DFT results

CN7Ta8 (#225) | DFT-r2SCAN | unscreened plasma energy of free electrons 7.89 eV | lowest plasmon 19.91 eV | plasmonic quality −ε1/ε2 at 633 nm 2.7 | sunlight absorbed by an opaque piece 12 % | daylight through a 10 nm film 25 % | mean interband ε2 from 800 to 2500 nm 72
B6CaMo2 (#71) | DFT-r2SCAN | unscreened plasma energy of free electrons 4.95 eV | least unscreened plasma energy over polarisations 4.62 eV | lowest plasmon 20.52 eV | plasmonic quality −ε1/ε2 at 633 nm 0.10 | sunlight absorbed by an opaque piece 44 % | daylight through a 10 nm film 33 %
Sc4Rh2Pd3 (P-3m1) | DFT-r2SCAN | unscreened plasma energy of free electrons 4.03 eV | least unscreened plasma energy over polarisations 3.71 eV | lowest plasmon 10.37 eV | plasmonic quality −ε1/ε2 at 633 nm 0.17 | sunlight absorbed by an opaque piece 42 % | daylight through a 10 nm film 36 %
CCu2Zr4 (#227) | DFT-r2SCAN | unscreened plasma energy of free electrons 2.36 eV | lowest plasmon 16.84 eV | plasmonic quality −ε1/ε2 at 633 nm 0.03 | sunlight absorbed by an opaque piece 46 % | daylight through a 10 nm film 32 % | mean interband ε2 from 800 to 2500 nm 37
Cu2Ge2LaMg (#164) | DFT-r2SCAN | unscreened plasma energy of free electrons 4.44 eV | least unscreened plasma energy over polarisations 4.35 eV | lowest plasmon 14.38 eV | sunlight absorbed by an opaque piece 49 % | daylight through a 10 nm film 30 % | width of hyperbolic range 0.00 eV
ScIrAl2 (Cmcm) | DFT-r2SCAN | unscreened plasma energy of free electrons 4.40 eV | least unscreened plasma energy over polarisations 3.92 eV | lowest plasmon 17.69 eV | plasmonic quality −ε1/ε2 at 633 nm 0.16 | sunlight absorbed by an opaque piece 42 % | daylight through a 10 nm film 29 %
Ge4La3Rh4 (#71) | DFT-r2SCAN | unscreened plasma energy of free electrons 2.85 eV | least unscreened plasma energy over polarisations 2.01 eV | lowest plasmon 13.15 eV | sunlight absorbed by an opaque piece 45 % | daylight through a 10 nm film 32 % | width of hyperbolic range 0.00 eV
Ca5Pb3Zn (#193) | DFT-r2SCAN | unscreened plasma energy of free electrons 2.66 eV | least unscreened plasma energy over polarisations 1.86 eV | lowest plasmon 7.67 eV | plasmonic quality −ε1/ε2 at 633 nm 0.03 | sunlight absorbed by an opaque piece 46 % | daylight through a 10 nm film 27 %